Computed values

Pt3Ni3Cd2 (Pmmm, No. 47), spins ferromagnetic / hybrid DFT (HSE06) (remark: doubtful: it includes the strain energy of another functional's geometry) / E_form -0.26 eV/atom
URh2Si2 (I4/mmm, No. 139), +3.6% biaxial strain in the (110) plane / HSEsol / calculated Eg 0.00 eV
ZrMoSi (P-62m, No. 189) / PET-OMat-S (machine-learned potential) / E_form -0.66 eV/atom
Mn2Mg5Ga (Pbam, No. 55) / hybrid DFT (HSE06) / net magnetic moment μ 1.04 μ_B/atom
Zn2InPN4 (I-4) / MACE-MPA-0 (machine-learned potential) / E_form -0.28 eV/atom
Cu2ZnGaTe4 (Ama2, No. 40) / MACE-MPA-0 (machine-learned potential) / B0 45 GPa
Y4PdAu2Zn (R-3m, No. 166), -2% uniaxial strain along [11-20] / DFT (PBEsol) / density of states within about 0.2 eV of the Fermi energy 0.610 states/eV per atom / E(ε) − E(0) 2.373 meV/atom / uniaxial stress (+ tensile, − compressive) -1.738 GPa
Na2AlNiO4 (P2/m), at 2 GPa / DFT (PBEsol) (remark: not the ground state) / maximum atom-resolved spin moment 0.760 μB